DFT results

Calculations on Al3Pd4Ti (R-3m, No. 166) with DFT (r2SCAN) yield a Pd–Al nearest-neighbor distance of 2.63 Å and a Ti–Pd nearest-neighbor distance of 2.66 Å.
With DFT (r2SCAN), we obtain for Bi2LaRh3 (P2_1/m, No. 11) a 5d-projected electron count per La site in the occupied bands of 2.0, a mean energy of the filled lanthanum 5d states measured from the Fermi level of -2.73 eV, a 4f-projected electron count per La site in the occupied bands of 0.3, a mean energy of the filled lanthanum 4f states measured from the Fermi level of -1.80 eV, a 4d-projected electron count per Rh site in the occupied bands of 8.5 and a mean energy of the filled rhodium 4d states measured from the Fermi level of -2.20 eV.
Calculations on IrMgSn (F-43m, No. 216) with DFT (r2SCAN) yield an elastic stiffness C11 of 165 GPa, an elastic stiffness C12 of 90.2 GPa and an elastic stiffness C44 of 38.0 GPa.
Calculations on HfSe4Te (C2/m, No. 12) with r2SCAN+rVV10 yield a mean atomic volume of 27 Å³/atom.